Computed values

Calculations on the gas-phase reaction Ru(C2H5)Cp(CO)2 + SiH(OSiH3)3 → RuH(C2H5)(CO)2 + Si(OSiH3)3(cyclo[CHCHCHCHCH]) (second reactant: a molecular model of a hydride; surface modeled: silica) with ωB97X-D3(BJ) yield a Ru–C interatomic distance for the bond that reacts in the first reactant of 2.25 angstrom, a Mayer bond index for the Ru-C bond that reacts in the first reactant of 1.82, a Hirshfeld charge of Ru in the first reactant of 0.33 e, a Si–H interatomic distance for the bond undergoing reaction in the second reactant of 1.47 angstrom, a Mayer bond order of the second reactant's reacting silicon–hydrogen bond of 0.97 and a partial atomic charge (Hirshfeld) on the reacting silicon of the second reactant of 0.56 e. Calculations on the reaction B-O + H2 → B-H + H-O of one molecule with one B-O bond in borosilicate glass with four B to 15 Si (modelled as Si30B8O72) (at one 1.37 Å bond picked for a low transition state, with the attacked B bonded to 3 O, and the leaving O to 1 B and 1 Si at an angle of 124° to the bond) with transition-state theory on r2SCAN+rVV10 (remark: not checked against measurements; the glass is a bond-switching model; no tunnelling or back reaction) yield a common logarithm of the preexponential factor A in s⁻¹ (T = 900 °C, zero-point contribution included) of 10.8. Calculations on a complex of an interstitial hydrogen atom and gallium-site lithium in alpha-gallium mononitride (charge 0, spin 1/2, about Cs symmetry, nucleus: Li with 4 N at 1.89 to 2.39 Å, 1 H at 1.90 Å and 3 Ga at 2.59 to 2.69 Å, part of the defect, 2.12 Å from the atom with the most spin) with DFT-HSE06 yield a ⁷Li isotropic hyperfine coupling constant of 2.12 MHz, a ⁷Li dipolar hyperfine coupling T (A∥ = a_iso + 2T) of 3.92 MHz, a nuclear quadrupole coupling constant of lithium-7 of 0.44 MHz, a η_EFG of 0.74, a site spin magnetisation (Voronoi-cell integration) of 0.034 electrons and a PAW-sphere p spin population of the atom of 0.004 electrons. With PBE0-D3(BJ) on r2SCAN+rVV10 geometries, we obtain for the reaction Nb-O + CH3OH → Nb-OCH3 + H-O of one molecule with one Nb-O bond in Nb2O5 glass (one typical bond, r = 2.05 Å, θ(Nb–O–Nb) = 110°, nearest neighbors of attacked Nb: 7 O, of leaving O: 2 Nb) (remark: barely checked against measurements; a learned potential made the glass; other bonds change too; probably about 0.2 eV too low, to judge by coupled cluster on molecules; the search is unsure in glasses with a metal; includes the molecule's move from another atom, where it may react more easily; the attacked bond doesn't fully break) an ETS − E(lowest state of the molecule beside the bond) of 1.37 eV. With HSE06+D3(BJ), we obtain for a near-interface V_Mo in a-HfO2/1L MoS2 (3.0 Å into monolayer MoS2 from interface 1, site bonded to 6 S) (remark: one site in one model) a net spin moment, q = +2 of 0.00 μ_B and a shortest S-S distance across the vacancy in charge state +2 of 2.08 angstrom. With RPBE//rev-vdW-DF2, we obtain for CH3 adsorbate on CoSi2(111) (Si termination) precovered with diisopropyl-diazabutadiene at 0.7 nm⁻² (1.49 nm² cell, iPr-dad: 1,4-diisopropyl-1,4-diazabutadiene) (remark: the same calculation in rev-vdW-DF2 missed its lab check on clean surfaces; the clean surface's cell may differ in width) an adsorption energy penalty vs. the clean surface (positive = weaker binding) of 0.01 eV. With DFT-HSE06, we obtain for an O vacancy with 2 N in place of 2 O beside it near the interface of monoclinic HfO2(001) on amorphous SiO2 (distance to interface 1 = 0.2 Å, in m-HfO2) (remark: one site in one model; the defect moves or rebonds away from this site; this method missed its lab check) an isotropic Si-29 hyperfine coupling constant of the atom with the largest spin density, charge state -1 of -295.6 MHz. With r2SCAN with a full core hole, we obtain for an O atom (neighbours Ga at 1.83 Å (which has 4 O), Ga at 1.84 Å (4 O)) in amorphous Ga-Zn-O with Ga:Zn = 5:1 (defect-free quenched configuration #3, spectral broadening 1 eV, measured ZnO peak used as the energy calibration standard) (remark: such values missed their lab check; a learned potential made the glass) an O K-edge absorption threshold (taken at a cross-section of 0.25 Mb) of 532.28 eV, an O K-edge XAS centroid (528–548 eV) of 538.05 eV, an energy position of peak 1 of 3 in the O K-edge X-ray absorption near-edge structure of 534.3 eV, an O K-edge absorption peak energy (2nd of 3 peaks) of 537.6 eV and a position of the 3rd of 3 oxygen K-edge X-ray absorption peaks of 542.3 eV.